First-principles data

Cu15Te8 [P3m1], temperature: 800 by PET-MAD, by heating in classical dynamics → temperature of its mean structure's first change of symmetry in dynamics under a universal potential 100 K